Simulation summary

formula, symmetry, theory, remark, ratio of bulk modulus to shear modulus, speed of sound (longitudinal) [km/s], speed of sound (transverse waves) [km/s], mean sound velocity v_m [km/s], T_D [K], minimum lattice contribution to the thermal conductivity [W/(m K)]
N₄VZr₄, "I4/m, tetragonal", DFT-r2SCAN, "metallic, and in good metals electrons carry most of the heat", 1.51, 7.40, 4.39, 4.86, 620, 1.7
AsNaZn, "P4/nmm, tetragonal", DFT-r2SCAN, -, 1.71, 4.16, 2.38, 2.65, 290, 0.67
AlAu₆Zr₂, "C2/m, monoclinic", DFT-r2SCAN, "metallic, and in good metals electrons carry most of the heat", 4.00, 3.79, 1.64, 1.85, 210, 0.57
InSe₃Y, "P3m1, trigonal", r2SCAN+rVV10, -, 2.14, 3.38, 1.81, 2.02, 197, 0.42
Ga₄Pt₃TiY₂, "P4̄m2, tetragonal", DFT-r2SCAN, "metallic, and in good metals electrons carry most of the heat", 4.77, 4.07, 1.65, 1.87, 210, 0.59
Nb4W3Mo4, C2/m, DFT-r2SCAN, "metallic, and in good metals electrons carry most of the heat", 2.50, 5.64, 2.88, 3.22, 377, 0.98
Ba₂Bi₆Rh, "P3̄m1, trigonal", r2SCAN+rVV10, "metallic, and in good metals electrons carry most of the heat", 3.94, 2.55, 1.11, 1.25, 118, 0.27
Ag₂C₄N₄S₄Zn, "C2/c, monoclinic", DFT-r2SCAN, -, 1.94, 2.76, 1.52, 1.70, 185, 0.43
Au₄Mg₂Pd₃, "C2/m, monoclinic", DFT-r2SCAN, "metallic, and in good metals electrons carry most of the heat", 3.42, 3.84, 1.76, 1.98, 233, 0.64
Zr3NiPd3As4, Pm, DFT-r2SCAN, "metallic, and in good metals electrons carry most of the heat", 2.45, 5.09, 2.62, 2.93, 334, 0.84
GeVO4, I-4, r2SCAN+U, -, 1.56, 3.46, 2.04, 2.26, 257, 0.61
C₁₂H₈FeN₂, "P2₁/m, monoclinic", r2SCAN+rVV10, -, 2.57, 3.39, 1.72, 1.92, 267, 0.83
La8SnBi5, I-4, r2SCAN+rVV10, "metallic, and in good metals electrons carry most of the heat", 1.93, 3.37, 1.87, 2.08, 191, 0.38
Ba₂Ca₅Sr₅, "C2/m, monoclinic", DFT-r2SCAN, "metallic, and in good metals electrons carry most of the heat", 2.28, 2.88, 1.52, 1.70, 135, 0.24
CoIn₃Y₄, "P4/mmm, tetragonal", DFT-r2SCAN, "metallic, and in good metals electrons carry most of the heat", 1.82, 4.22, 2.38, 2.64, 270, 0.59
Cu₂FePd₂, "C2/m, monoclinic", DFT-r2SCAN, "metallic, and in good metals electrons carry most of the heat", 3.29, 4.93, 2.29, 2.58, 326, 0.95